Calculated properties

Within PBEsol ΔSCF on r2SCAN+rVV10 geometries, a C atom (in a molecule with no bond to the surface; bonded to 3 H and Si; one of 2 alike) of intact adsorbed SiMe2(NMe2)2 on hydroxylated α-Al₂O₃(0001) surface with 15.3 bridging OH groups per nm² (adsorption density 0.73 nm⁻²) (remark: not checked against measurements) is found to have a C 1s XPS chemical shift vs. C bonded to 3 H and one Si in gas-phase BDMADMS of -0.68 eV.
Within rev-vdW-DF2, the band of the skeletal bend at C bonded to three C and Ru (the higher in wavenumber of 2 such; 2 modes per cell) at the reacting site after the step Si-H* + Ru(EtCp)(dmpd) → Si-Ru(EtCp)* + Hdmpd (dmpd = 2,4-dimethylpentadienyl) on dimerized Si(100) slab (2×1 reconstruction, one terminal H per dimer atom) (A_cell = 1.2 nm²) (remark: not checked against measurements; the product may have lower forms) is found to have an IIR per cell (E ⊥ surface) of 1.1 km/mol.
CH₂CHCH₂-precovered (5.2 nm⁻²), Si-terminated NiSi₂(111) with adsorbed SiH₃SiH₂SiH₂ (lateral cell area: 1.15 nm²) was studied in r2SCAN+rVV10//rev-vdW-DF2 (remark: the same calculation in rev-vdW-DF2 missed its lab check on clean surfaces; the surface itself rearranges; the layer has a lower arrangement that the search missed; the search may have missed a lower arrangement of the layer), where its E_f (vs. SiH₄(g), H₂(g)) equals 0.00 eV.
Within HSE06, the Ti_Hf-Ca_Hf complex in monoclinic hafnia (P2₁/c) (charge -1, spin 1/2, about C1 symmetry, nucleus: O with 3 Hf at 2.05 to 2.13 Å, 2.73 Å from the atom with the most spin) (remark: this charge is never the stable one) is found to have a ¹⁷O A_iso of -4.09 MHz, a uniaxial hyperfine constant b of the oxygen-17 nucleus (A∥ = a + 2b) of -3.58 MHz, a net spin within the atom's Voronoi cell of 0.019 electrons, a site-projected net spin of s character (PAW sphere) of 0.001 electrons and a PAW-sphere p spin population of the atom of 0.017 electrons.
As substituting for Si near the interface of SiO₂ on Si₃N₄ (at a depth of 1.1 Å in amorphous SiO₂ from interface 2, with 1 N and 3 O nearest neighbors) was studied in HSE06 (remark: one site in one model; this method missed its lab check), where its E(0/-1) − EV, with EV of amorphous SiO₂ equals 3.50 eV and its depth of the (0/-1) defect level below the conduction band edge of amorphous SiO₂ equals 3.97 eV.
the WOCl₄ adsorbate on a tetragonal WSi₂(112) slab with Si termination and a pre-existing Cl adlayer of 6.4 atoms nm⁻² (lateral cell area: 1.24 nm²) was studied in RPBE//rev-vdW-DF2 (remark: the same calculation in rev-vdW-DF2 missed its lab check on clean surfaces; the surface itself rearranges; the layer has a lower arrangement that the search missed; may include a further rebuilding of the surface), where its adsorption energy (negative values indicate binding) equals 0.70 eV.
Within PBEsol on HSE06 geometries, the La_Hf-F_O complex in ordered Hf₀.₅Zr₀.₅O₂ (Pc) (polar orthorhombic phase, Hf and Zr in alternate (001) planes, charge -1, spin 1/2, on the O site with 1 Hf and 2 Zr at a mean 2.11 Å, about C1 symmetry, nucleus: F with 2 Zr at 2.16 to 2.19 Å and 1 La at 2.44 Å, part of the defect, 2.16 Å from the atom with the most spin) is found to have a net spin within the atom's Voronoi cell of 0.012 electrons.
Within transition-state theory on rev-vdW-DF2//r2SCAN+rVV10, the reaction SiCl3* + H* → SiCl2* + HCl(g) (elimination from an adsorbed fragment; the group's Cl leaves with the other site's H, and its Si atom bonds to that site) at neighbouring atoms of two dimers in one row (Ge-SiCl3 and Ge-H) on otherwise hydrogen-terminated Ge(001) 2x1 surface (lateral cell area of 2.56 nm²) (remark: not checked against measurements) is found to have a decadic logarithm of the kinetic constant for passing over the barrier, k in s⁻¹, at 300 °C of -7.0, a decadic logarithm of the kinetic constant for passing over the barrier, k in s⁻¹, at 400 °C of -3.9 and a decadic logarithm of the kinetic constant for passing over the barrier, k in s⁻¹, at 500 °C of -1.6.
Within RPBE//r2SCAN+rVV10, the removal of one surface atom as CoBr3(g) on initially bare Si-Co-Si-trilayer-terminated CoSi₂(111) after adsorption of 3.6 Br per nm² (A = 1.10 nm² per surface cell) (remark: not checked against measurements; an upper bound) is found to have an energy cost of removal at the easiest site found, with any ligands abstracted from the surface of 3.77 eV.
An O atom (neighbours Ga at 1.81 Å (which has 4 O), Ga at 1.83 Å (4 O), Zn at 2.04 Å (4 O); 2.28 Å from the defect) at an O vacancy (charge +2; the missing O was bonded to 1 Ga and 3 Zn; nearest metals Zn at 2.0 Å, Zn at 2.3 Å, Zn at 2.5 Å, Ga at 3.2 Å and Ga at 3.2 Å) in amorphous GaZnO_x (Ga/Zn = 1/1) (smeared by 1 eV, energy axis anchored to the peak position measured for ZnO) was studied in r2SCAN with a full core hole (remark: such values missed their lab check; a learned potential made the glass; includes a lasting rearrangement of the glass), where its oxygen K-edge absorption peak energy (5th of 5 peaks) equals 545.1 eV.
Within PBE0-D3(BJ)//ωB97X-D3(BJ), the product complex of the gas-phase abstraction Ir(Me-amd)(CO)2 + OH → Ir(CH3NC(CH3)NCH2)(CO)2 + H2O (doublet; Me-amd: N,N'-dimethylacetamidinate) (remark: not checked against measurements) is found to have a 298 K enthalpy referenced to the isolated reactants of -151.1 kJ mol⁻¹.
A surface Rh atom (bonded to 9 Rh, and to O of the adsorbate; level with the adsorbate-free surface's top heavy atom; one of 3 alike) beside the adsorbed product of the step Cu(acac)2 → Cu(acac)* + acac* on clean Rh(111) (adsorption density 1.01 nm⁻²) was studied in r2SCAN ΔSCF on r2SCAN+rVV10 geometries (remark: its lab check passed, but had no case like this; the product may have lower forms), where its Rh 3d5/2 BE (vs. EF, one-point calibration to experiment) equals 307.05 eV, its ΔBE(Rh 3d5/2) vs. the substrate peak equals -0.17 eV, its Rh 3d5/2 XPS shift due to initial-state effects, measured from the substrate's own peak equals -0.27 eV and its Rh 3d5/2 XPS shift due to final-state effects, measured from the substrate's own peak equals 0.10 eV.
Within r2SCAN molecular dynamics, the recoil ejection of F from the surface of F/H-terminated GaN(101̄0) surface, with one F atop every topmost Ga and one H atop every topmost N (T = 0 K, cell area A = 0.99 nm², E_recoil = 6.153 eV, outward and ⊥ surface, outermost F bound to 1 surface Ga, single trajectory) is found to have a max. F restoring force of 3.44 eV/Å, a vertical rise Δz of F at maximum force of 0.54 Å, an ejection angle from the surface normal as the F clears the surface of 17 degrees, a kinetic energy of F parallel to the surface at the moment of escape of 0.07 eV, a kinetic energy Ek of the slab as the fluorine atom comes free of the surface of 0.08 eV and a maximum displacement magnitude among slab atoms when the F recoil has just cleared the surface of 0.30 Å.
Within harmonic transition-state theory on RPBE//rev-vdW-DF2, the surface reaction HCOOH_ads → CHOH_ads + O_ads on Mo(110) with 1.7 × 10¹⁴ cm⁻² of preadsorbed C₆H₆ (lateral cell area: 1.75 nm²) (remark: the barrier may be too high, as the path starts above the reactants' lowest state; any barrier to entering the layer is left out) is found to have a log10(reaction probability per collision from the gas) at 300 °C, site blocking by the layer ignored of -2.6.
An O atom (bonded to 2 Ga and 2 Zn; to 1 In, 2 Ga and 1 Zn without the defect; 3.40 Å from the defect) at an O vacancy (charge 0; the missing O was bonded to 2 In, 1 Ga and 1 Zn; nearest metals In at 1.9 Å, Ga at 2.2 Å, Zn at 2.4 Å, In at 2.8 Å and Ga at 3.5 Å) in a-InGaZnO (In:Ga:Zn = 2:3:1) was studied in r²SCAN (remark: not checked against measurements; a learned potential made the glass; with the core hole its sign may differ), where its initial-state ΔBE(O 1s) vs. the O mean in the defect-free film equals -0.60 eV and its initial-state contribution to the O 1s binding energy shift, referenced to the same atom with no defect present equals 0.02 eV.
The band of the bend of OH bonded to Ga and In (mixed with the bend of OH bonded to two Zn; the 3rd highest in wavenumber of 4 such; one mode per cell) at the reacting site before the step O-H* + O-WF5* → (O)2WF4* + HF (earlier: WF6 binds at O-H and loses F as HF) on amorphous InGaZnO4 with 6.9 OH per nm² (1.2 nm² cell) was studied in r2SCAN+rVV10 (remark: one small patch, and a learned potential made the glass), where its contribution of the assigned motion to the band equals 75 %.
Within r2SCAN ΔSCF on r2SCAN+rVV10 geometries, a surface Ir atom (bonded to 9 Ir, and to Cl of the adsorbate; 0.1 Å above the adsorbate-free surface's top heavy atom; one of 4 alike) beside intact adsorbed SnCl4 on clean Ir(111) (adsorption density 0.98 nm⁻²) (remark: its lab check passed, but had no case like this; partly dissociated, with a bond stretched by over 18%; at best metastable, as a reacted form is lower) is found to have an Ir 4f7/2 BE (vs. EF, one-point calibration to experiment) of 60.65 eV, a ΔBE(Ir 4f7/2) vs. the substrate peak of -0.16 eV, an Ir 4f7/2 XPS shift due to initial-state effects, measured from the substrate's own peak of -0.22 eV and an Ir 4f7/2 XPS shift due to final-state effects, measured from the substrate's own peak of 0.06 eV.
Within a mean-field microkinetic model on optB88-vdW//rev-vdW-DF2 (worse than guessing on published processes), Pt growth on Pt(111) by thermal ALD with sequential exposures to Pt(CH₃)₂(1,5-COD) and N₂O (doses: 10 Pa for 2 s then 100 Pa for 10 s, with 5 s purges, cod: 1,5-cyclooctadiene) (remark: this model missed its lab check; the precursor already loosens a ligand as it lands; the model has no sink for the precursor's carbon, so any that stays limits growth) is found to have a lowest deposition temperature within the ALD window, scanned from 50 to 400 °C of 350 °C.
Within RPBE on rescaled rev-vdW-DF2 geometries, O_i in the subsurface of the TiN(100) face (7 O adatoms per cell (9.8 nm⁻²), the most weakly bound one moved to its preferred site between 2.15 and 4.3 Å deep while the rest remain adsorbed) (remark: the same calculation in rev-vdW-DF2 missed its lab check on pure metals; metastable, as a structure with a displaced host atom lies over 1 eV lower; reference state: metastable, as a structure with a displaced host atom lies over 1 eV lower) is found to have an E − E(O on surface) of 3.11 eV.
An O atom (bonded to 1 In and 2 Ga; 2.63 Å from the defect) at interstitial H (charge +1; as a hydroxyl; nearest metals Ga at 2.3 Å, Ga at 2.5 Å, Ga at 2.5 Å, Ga at 2.7 Å and Ga at 3.2 Å) in amorphous In-Ga oxide (In:Ga = 1:5) was studied in HSE06 on r2SCAN geometries (remark: such values missed their lab check; a learned potential made the glass), where its ¹⁷O quadrupolar coupling constant C_Q equals 5.83 MHz.
P trapped at a vacancy in nickel (Fm3̄m) (FM, equilibrium vacancies, p(PH₃) = p(H₂) = 1 bar, compound formation neglected) was studied in PBEsol on rescaled RPBE geometries (remark: not checked against measurements; beyond the dilute limit, so only a formal value), where its log10 of the equilibrium concentration of dissolved P in atoms per host atom at 100 °C equals 22.1, its log10 of the equilibrium concentration of dissolved P in atoms per host atom at 400 °C equals 13.0 and its log10 of the equilibrium concentration of dissolved P in atoms per host atom at 800 °C equals 8.9.
tin-doped HfO₂, monoclinic P21/c polymorph, 6.25% cation-site doping (εxx = εyy = 0% referred to the polar phase's (001) plane, this phase's own lowest-energy orientation, one SQS realization, Hf₃₀Sn₂O₆₄) was studied in r2SCAN+rVV10, where its β equals 98.5 degrees, its V/N_cation equals 34.03 Å³ and its (σxx + σyy)/2 with z along the plane normal, tensile positive equals -0.3 GPa.
Ga-site-doped GaSb (F-43m) with 5.5×10²⁰ Mg atoms per cm³ (3.12% of that sublattice) (ordered doping with neutral centers, lattice parameters constrained to undoped r2SCAN+rVV10 values, excluding spin-orbit coupling) was studied in TASK on r2SCAN geometries (remark: not checked against measurements), where its Ec(L) − E_CBM in the undoped host equals 0.225 eV, its Δ(EL − Ec) of the L conduction valley on doping equals -0.027 eV, its energy of the Δ valley (0.81 of the way from Γ to X) above the conduction band minimum in the undoped host equals 0.684 eV and its change in E_valley − Ec on doping for the conduction valley at k = 0.81 ΓX equals -0.046 eV.
Within PBEsol on r2SCAN geometries, vanadium diffusion via vacancies in hafnium mononitride (Fm3̄m) (Hf-site substitutional–vacancy pair, vacancy also on the Hf site) is found to have a local magnetic moment on V in the transition state of 0 μB.